Relaxed structures from a DFT study of interstitial N near the interface of amorphous HfO2 on amorphous InGaZn4O7

They can include metastable forms and reference structures, such as a clean host or a free molecule. Learned potentials proposed many of the starting structures, and made any amorphous part.

A periodic cell (Ga22Hf80In22NO314Zn88, charge -1), relaxed in HSE06:
527
Lattice="11 11 0 -11 11 0 0 0 26.5684" pbc="T T T"
O -6.619 8.607 0.144
O 4.38 8.663 0.212
N 7.067 8.805 0.383
O 2.974 6.519 0.569
O -0.007 7.136 0.564
O 2.958 17.483 0.607
O -0.002 18.177 0.627
In 1.592 13.569 0.719
In 1.424 2.536 0.864
O -4.231 8.948 0.912
O -1.279 9.514 0.911
Zn 0.152 10.837 1.04
O -1.231 20.515 0.991
Zn -3.665 7.081 1.121
Zn -3.591 17.961 1.091
Zn 0.177 21.813 1.093
O -4.837 5.515 1.335
Zn 5.982 12.726 1.262
O -4.855 16.501 1.347
O 1.316 4.515 1.428
Zn -8.16 8.371 1.416
Zn 2.778 8.359 1.378
Zn -5.055 12.738 1.368
O 1.365 15.485 1.383
O 1.832 9.992 1.512
O 5.262 10.837 1.533
O -5.861 10.947 1.528
O -9.145 9.963 1.56
In 7.902 10.407 1.558
In -3.033 10.493 1.56
Zn 4.385 6.057 1.919
Zn 4.421 17.067 1.935
Zn 3.361 11.078 1.994
O -0.063 12.631 1.975
O -0.125 1.593 2.055
Zn -0.811 7.914 2.191
Zn -7.686 11.073 2.186
O -3.122 12.396 2.305
O 2.705 12.877 2.346
Zn -0.796 18.946 2.25
Zn -5.483 9.138 2.49
O 7.855 12.247 2.483
O -8.382 12.877 2.471
O -5.552 14.124 2.596
O 5.534 14.051 2.582
O -2.099 4.045 2.722
Zn -4.069 4.324 2.693
Ga -1.642 13.343 2.737
O -2.092 15.094 2.67
Zn -4.082 15.309 2.708
Ga -1.704 2.28 2.833
O -2.546 7.207 2.783
Zn 5.268 9.22 2.809
O -2.537 18.182 2.785
O -6.791 7.801 2.88
O 4.115 7.76 2.893
Zn 1.487 5.154 3.189
Zn 1.519 16.132 3.152
O 6.977 9.806 3.546
O 3.479 5.371 3.593
O -3.96 9.926 3.575
Zn 1.059 12.814 3.636
In 3.812 14.192 3.645
O 3.511 16.378 3.57
Zn 1.007 1.837 3.743
O 0.132 6.486 3.682
In -7.236 14.19 3.712
O 0.161 17.436 3.697
O -0.738 9.156 3.935
O -7.019 10.585 4.042
O 4.054 10.556 3.958
O -0.734 20.102 3.992
In -1.942 5.665 4.123
In -1.93 16.648 4.121
Zn 5.876 11.326 4.339
O 1.741 3.526 4.431
Zn -2.794 8.633 4.401
Zn 8.21 8.592 4.403
Zn -5.216 11.196 4.412
O 1.787 14.487 4.369
O -0.994 12.861 4.482
O -0.995 1.841 4.558
O -3.911 4.873 4.613
Ga 3.583 6.978 4.638
O 2.188 8.347 4.635
O -3.888 15.839 4.624
Ga 3.625 18.005 4.606
O 2.2 19.325 4.612
Zn -0.869 10.936 4.712
Zn 10.166 10.898 4.748
Ga 0.403 7.942 4.787
Ga 0.432 18.88 4.815
O 5.029 13.082 5.035
Ga 2.783 10.029 5.133
O -9.714 11.278 5.115
O 1.346 11.315 5.054
O -5.982 13.065 5.06
Ga -8.259 10.004 5.188
Zn -4.621 14.337 5.503
Zn 6.384 14.367 5.51
O -2.705 7.171 5.666
O -5.945 7.372 5.704
O 5.062 7.387 5.668
O -2.713 18.144 5.679
Zn 1.078 15.645 5.844
Zn 1.061 4.666 5.898
O -0.942 4.94 5.867
O -0.937 15.923 5.862
Zn -1.406 3.042 6.123
Zn -4.464 6.143 6.076
O -2.081 10.422 6.128
O 8.904 10.401 6.127
Zn -1.41 14.023 6.085
Zn -4.477 17.127 6.057
O 2.419 6.077 6.243
O 2.408 17.054 6.197
O 6.043 10.867 6.335
O -4.988 10.821 6.405
O 0.092 7.91 6.592
Ga 1.224 12.341 6.613
O 0.108 18.891 6.617
Ga 1.201 1.321 6.666
Zn 5.383 8.988 6.728
O -3.211 13.401 6.745
O 7.787 13.42 6.749
Zn -5.676 8.942 6.827
Zn -6.316 12.285 6.783
Zn 4.695 12.302 6.765
O 0.498 2.976 6.935
O -7.719 9.477 6.912
O 3.346 9.541 6.863
Ga 7.702 11.509 6.949
O 0.506 13.984 6.898
O -5.613 15.52 6.899
O 5.378 15.504 6.9
Ga -3.316 11.487 6.958
In -1.531 6.557 7.324
In -1.528 17.53 7.327
Zn -0.8 9.561 7.371
O -8.132 12.103 7.422
O 2.876 12.144 7.404
Zn -0.815 20.54 7.362
Zn 3.726 5.288 7.499
Zn 3.724 16.311 7.462
Zn 1.987 7.652 7.555
Zn 2.025 18.663 7.554
O 0.123 0.27 7.726
O 0.149 11.295 7.689
O -3.357 5.531 7.994
O -3.34 16.505 8.024
O -4.708 8.328 8.422
O 6.337 8.346 8.352
In -4.398 14.651 8.432
In 6.587 14.676 8.442
Ga -8.323 10.442 8.508
Ga 2.685 10.469 8.456
O -5.739 13.016 8.512
O 5.25 13.032 8.505
Zn 0.654 3.878 8.725
O -0.301 5.567 8.721
Zn 0.658 14.889 8.694
O -0.312 16.566 8.746
O -1.629 19.38 8.745
O 3.488 6.895 8.842
O -1.601 8.397 8.755
O 1.476 9.103 8.822
O -3.302 11.249 8.766
O 7.689 11.257 8.756
O 3.5 17.875 8.772
O 2.625 4.146 8.892
O 2.616 15.155 8.913
O 1.471 20.078 8.884
Zn -7.662 13.351 9.212
Zn 3.33 13.363 9.206
Ga 0.267 11.931 9.423
Ga 0.258 0.907 9.457
Zn 4.637 8.354 9.459
In -4.251 6.498 9.604
O -6.801 10.237 9.644
O 4.2 10.254 9.599
Zn -5.248 11.521 9.635
Zn 5.744 11.541 9.613
In -4.244 17.45 9.623
Zn -6.424 8.304 9.674
O -0.312 2.579 9.803
In -3.284 9.345 9.833
In 7.681 9.341 9.805
O -8.943 11.783 9.839
O 2.064 11.778 9.825
O -0.293 13.599 9.798
O -5.643 15.9 10.03
O 5.368 15.939 10.061
In -0.044 8.964 10.296
In -0.11 19.926 10.263
In 3.31 5.516 10.446
Ga -0.703 5.941 10.449
O -0.862 10.907 10.392
O 10.111 10.867 10.386
Zn 8.248 12.352 10.44
O -3.615 14.125 10.416
O 7.355 14.125 10.408
In 3.312 16.545 10.43
Zn -2.723 12.353 10.45
Ga -0.726 16.908 10.474
O -2.548 6.132 10.854
O -4.774 8.043 10.928
O 6.061 7.977 10.853
O -2.565 17.104 10.904
O 0.557 7.134 11.03
O -6.911 13.098 11.043
O -4.064 11.004 11.116
O 6.892 10.985 11.095
O 4.06 13.123 11.053
O 0.473 18.144 11.093
Zn -5.419 14.357 11.366
Zn 5.557 14.378 11.381
O -1.997 8.884 11.495
In 3.33 10.99 11.534
O -2.09 19.866 11.487
Zn -2.568 4.288 11.604
O -7.264 7.315 11.594
In -7.663 11.005 11.558
O -0.568 4.565 11.689
Zn -2.562 15.259 11.667
O -0.545 15.551 11.726
Zn -0.248 2.633 11.76
Zn -0.242 13.614 11.759
O 1.594 9.812 11.923
O -9.415 9.881 11.968
O 2.305 4.607 12.056
O 3.713 6.912 12.06
O 2.411 15.718 12.147
Zn 2.018 19.017 12.127
Zn 2.055 7.96 12.171
Zn 9.43 10.613 12.244
Zn -1.553 10.63 12.269
O -1.913 12.608 12.332
O 9.074 12.594 12.287
Zn -8.25 13.682 12.394
Zn 2.734 13.709 12.39
Zn -2.72 7.41 12.512
Ga 5.171 7.939 12.58
Ga -5.83 8.017 12.588
O 4.709 9.722 12.565
O -6.241 9.818 12.631
Zn -2.686 18.382 12.568
O 1.017 1.846 12.943
Zn 6.354 10.783 12.947
Zn -4.573 10.819 12.975
O 1.03 12.844 12.95
Zn 0.563 5.443 13.06
Zn 0.551 16.478 13.098
O -5.849 15.021 13.169
O 5.134 15.008 13.208
O -4.471 7.037 13.409
O 6.552 7.028 13.428
O -2.837 4.098 13.517
O 3.744 11.913 13.455
O -7.304 11.978 13.469
Zn 3.482 5.115 13.606
O -2.818 15.105 13.585
Zn 1.052 10.848 13.697
Zn -9.96 10.859 13.699
O 1.446 18.14 13.746
O 1.378 7.113 13.763
O -4.451 12.638 13.819
O 6.53 12.612 13.797
Ga 8.253 13.274 13.849
Zn 3.464 15.971 13.82
Zn -4.51 5.106 13.948
O -1.479 6.67 13.863
O -0.798 9.975 13.919
Ga -2.718 13.277 13.917
O -1.432 17.65 13.904
O -0.809 20.953 13.881
Zn -4.515 16.088 14.007
O -3.791 9.599 14.305
O 7.15 9.599 14.299
Zn -0.238 19.114 14.341
O 2.938 3.223 14.392
Zn -0.273 8.107 14.353
O 2.918 14.132 14.404
O -0.09 4.252 14.596
O -6.501 8.147 14.634
Zn 4.066 10.235 14.601
Zn -6.929 10.29 14.603
O -0.088 15.27 14.635
O 4.518 8.192 14.715
Hf 4.793 13.205 14.705
Hf -6.202 13.261 14.682
Hf 1.113 2.675 14.943
O -8.797 9.726 14.911
O 2.18 9.693 14.875
Hf 1.08 13.661 14.996
O -1.684 12.547 15.245
O 9.286 12.515 15.164
Hf -1.744 5.25 15.304
O 3.104 5.748 15.418
Hf 2.563 7.693 15.425
Hf -2.229 10.319 15.447
Hf 8.732 10.325 15.381
Hf -1.741 16.239 15.374
Hf 2.588 18.712 15.424
Hf -4.466 7.859 15.52
O 3.041 16.741 15.534
O -3.749 5.893 15.588
Hf 6.489 7.854 15.552
O -10.046 11.838 15.572
O 0.975 11.816 15.568
O -3.742 16.913 15.635
O -6.24 11.703 16.017
O 4.759 11.668 16.029
O -5.913 14.778 16.043
O 5.026 14.745 16.074
O -2.546 19.359 16.135
O -2.847 3.745 16.182
O 0.638 7.905 16.157
O -2.538 8.35 16.162
O 0.641 18.937 16.151
O -2.869 14.76 16.251
O 7.537 11.449 16.576
O -3.471 11.456 16.591
O -0.753 20.991 16.62
O -0.721 9.963 16.688
O 1.786 3.275 16.757
O 1.775 14.309 16.787
Hf -9.696 10.257 16.856
Hf 1.327 10.253 16.875
O -5.6 6.587 17.001
O 5.379 6.597 17.04
O -5.164 9.124 16.963
O 5.86 9.105 17.042
Hf 3.337 4.596 17.094
O -1.219 6.007 17.06
O -1.193 17.031 17.144
O -8.085 8.742 17.191
O 2.922 8.775 17.153
Hf 8.72 13.081 17.2
Hf 3.352 15.609 17.226
Hf -2.323 13.096 17.307
Hf -4.414 4.716 17.356
Hf -4.426 15.752 17.425
Hf -0.863 7.985 17.53
Hf -0.916 19.045 17.473
Hf -5.179 11.095 17.673
Hf 5.834 11.063 17.684
O -0.781 3.494 18.019
O -0.817 14.495 18.022
O -9.083 11.685 18.06
O 1.909 11.713 18.061
O 2.906 6.218 18.245
Hf -6.495 7.921 18.185
Hf 4.441 7.935 18.21
O -0.901 1.014 18.309
O -0.873 12.022 18.313
O 7.236 13.84 18.311
O -3.761 13.959 18.431
O 3.016 17.243 18.414
Hf 0.873 2.284 18.483
Hf 0.872 13.316 18.508
O -6.167 15.283 18.479
O 4.915 15.298 18.535
O 0.494 9.268 18.643
O 0.339 20.37 18.631
O -3.316 5.787 18.692
O -3.325 16.857 18.797
O -2.203 8.724 18.982
O -6.244 9.866 18.972
O 4.657 9.91 18.965
O -2.245 19.637 18.968
O 2.263 3.781 19.096
Hf -1.457 5.101 19.144
O 7.444 11.247 19.052
O -3.522 11.421 19.06
O 2.385 14.794 19.122
O 0.111 6.708 19.192
O -6 12.474 19.159
O 5.089 12.507 19.219
Hf -1.41 16.125 19.201
O 0.293 17.849 19.354
Hf 9.312 10.597 19.581
Hf -1.709 10.704 19.654
O -5.344 7.453 19.862
O 5.619 7.456 19.855
Hf 1.784 5.665 19.992
Hf -6.875 14.204 20.045
Hf 4.185 14.244 20.114
Hf 1.82 16.629 20.14
Hf 7.196 12.994 20.308
Hf -3.357 18.637 20.334
O -2.354 3.595 20.366
Hf -3.323 7.752 20.353
Hf 1.086 8.863 20.447
Hf 1.035 19.723 20.377
O 0.617 1.97 20.501
O 2.727 7.575 20.501
Hf -6.665 10.971 20.546
O 0.636 12.925 20.473
Hf -3.794 13.08 20.453
O -2.32 14.733 20.484
O 0.103 15.482 20.462
O -8.624 10.261 20.577
O 2.38 10.367 20.647
Hf 4.327 11.028 20.552
O -0.075 4.652 20.72
O 2.687 18.516 20.79
O -2.071 6.38 20.94
O 8.945 12.092 20.876
O -1.98 12.269 20.922
O -1.948 17.414 20.954
O 3.361 4.876 21.061
O -0.174 10.381 21.06
O 5.908 14.426 21.114
O -5.188 14.497 21.073
O -0.173 21.295 21.052
O -7.713 12.639 21.178
O 3.311 12.718 21.177
O 8.272 9.465 21.338
O -2.691 9.596 21.333
O 3.418 15.817 21.32
O -4.877 11.532 21.419
O 6.142 11.533 21.448
Hf -0.832 13.904 21.549
Hf -0.992 2.712 21.552
Hf -6.298 7.414 21.713
Hf 4.617 7.44 21.67
O 4.706 9.493 21.843
Hf -9.447 11.672 21.834
O -6.285 9.462 21.891
Hf 1.546 11.781 21.904
O -0.109 7.987 22.058
O -0.037 18.973 22.091
O -4.279 8.023 22.202
O 1.372 6 22.284
O 6.641 7.871 22.267
Hf -0.776 5.861 22.417
O 1.282 16.825 22.373
O 5.153 5.75 22.612
O -5.228 5.905 22.628
Hf 6.527 10.02 22.679
O -3.472 13.506 22.707
O 7.808 13.521 22.698
Hf -4.429 10.083 22.752
O 1.322 14.037 22.788
Hf -1.107 17.164 22.784
O -0.174 1.157 22.934
Hf -1.112 9.946 22.914
Hf -1.104 20.803 22.866
O 1.786 3.333 23.047
O -9.471 9.719 23.03
O 1.422 9.764 23.008
Hf 6.47 15.07 22.99
Hf -4.585 15.173 22.998
Hf 3.039 4.777 23.076
O -0.23 12.088 23.053
O -0.701 3.923 23.165
O -0.958 15.129 23.229
Hf 2.646 15.422 23.199
O 3.428 7.535 23.295
O -3.108 16.646 23.322
O -7.385 7.418 23.395
Hf 1.58 18.639 23.436
O -2.72 5.473 23.488
Hf 1.433 7.728 23.495
O 8.243 10.759 23.617
O -2.755 10.945 23.612
O 4.517 14.467 23.571
O 2.593 11.863 23.69
O -6.425 14.452 23.684
O -2.009 18.99 23.69
O -8.694 11.989 23.786
O -2.18 8.331 23.852
Hf -3.868 7.091 24.118
O -5.33 11.556 24.239
O 5.707 11.55 24.241
Hf 7.112 7.244 24.389
O 5.633 8.795 24.445
Hf 0.567 2.506 24.468
O -0.069 6.724 24.524
O -4.974 8.877 24.529
Hf 7.782 12.499 24.607
Hf -3.398 12.591 24.639
Hf 0.221 13.535 24.554
O 0.018 17.757 24.585
O 2.49 5.81 24.778
O -0.245 9.72 24.834
Hf 4.078 12.856 24.81
O 2.45 16.72 24.778
O -0.294 20.657 24.79
Zn -1.875 4.147 24.865
Hf -7.022 12.883 24.86
Hf -9.22 10.413 25.004
Hf 1.813 10.491 24.97
O 7.083 14.517 24.968
O -3.866 14.681 24.987
O -1.47 2.132 25.091
O -1.629 13.178 25.223
O -5.386 6.113 25.258
O 5.585 6.162 25.293
O 2.131 8.514 25.295
O 2.283 14.01 25.269
Zn -2.046 15.46 25.271
O 2.126 19.405 25.277
Hf -7.064 7.183 25.439
Hf 3.942 7.343 25.365
O 2.378 2.912 25.643
O 0.001 4.131 25.709
Hf -1.163 8.117 25.689
O 7.855 8.878 25.718
O -7.388 11.001 25.753
O -0.099 15.199 25.777
Hf -1.186 19.135 25.773
O -2.803 6.99 25.94
O 3.616 11.099 25.882
O -2.546 17.415 25.895
Hf 5.543 10.18 26.038
O 0.806 11.989 26.006
O 0.796 0.883 26.062
Hf -5.485 10.187 26.063
Hf 1.127 5.677 26.345
O -3.81 11.436 26.348
O -5.894 13.569 26.349
Zn -5.18 15.402 26.28
Zn 5.844 15.394 26.264
O 7.143 11.623 26.409
O 4.894 13.681 26.421
Hf 1.09 16.733 26.357
